[r2SCAN meta-GGA] amorphous In-Ga-Zn oxide (In:Ga:Zn = 2:1:3), O atom (bonded to 1 In, 1 Ga and 2 Zn; 3.70 Å from the defect) at interstitial H (charge -1; as H on metal; nearest metals Zn at 1.7 Å, In at 2.0 Å, Zn at 3.0 Å, In at 3.0 Å and Zn at 3.5 Å) (remark: such values missed their lab check; a learned potential made the glass; usually not the lowest form at this charge): quadrupole coupling C_Q of ¹⁷O = -2.61 MHz, field-gradient asymmetry η = 0.42
[a mean-field microkinetic model on r2SCAN+rVV10//rev-vdW-DF2 (worse than guessing on published processes)] Ir thermal ALD process IrH(CO)4/O2/NH3 on Ir(111), doses: 10 Pa for 2 s then 100 Pa for 10 s then 100 Pa for 10 s, with 5 s purges (remark: this model missed its lab check; the model has no sink for the precursor's carbon, so any that stays limits growth; unlimited, CVD-like growth from an endless supply of gas): net Ir growth per cycle (200 °C) = 310 atoms/nm², net Ir growth per cycle (300 °C) = 34000 atoms/nm², net Ir growth per cycle (400 °C) = 120000 atoms/nm²
[RPBE//r2SCAN+rVV10] dimerized Si0.5Ge0.5(100)-(2×1) with all dimer atoms singly capped by hydrogen, etch step (*Ge)2(*GeH)SiF + HF(g) → (*Ge)(*GeH)SiF2 + *GeH (HF breaking the Si-Ge back bond), at the Si atom initially bonded to one F (1.61 Å) and three Ge (2.38, 2.39, 2.45 Å), 2.39 Å bond cleaved, 1.22 nm² surface cell (remark: r2SCAN+rVV10 missed its lab check on barriers; one random arrangement of the alloy): activation barrier (from the adsorbed state) = 1.50 eV, transition-state energy (relative to the separated reactants) = 1.44 eV, reverse barrier = 1.79 eV
[r2SCAN-D4/SMD//B3LYP-D4 with 12 explicit outer waters] dissociation of [MoO2(C3H2O4)(OH)(H2O)]⁻ into [MoO3(C3H2O4)(H2O)]²⁻ and H⁺ in water, ligand, in any protonation state: malonate (remark: the same calculation in ωB97M-V/SMD missed its lab check; the method's mean absolute error on like measurements is 2.6 log units): pKa at 25 °C = -0.8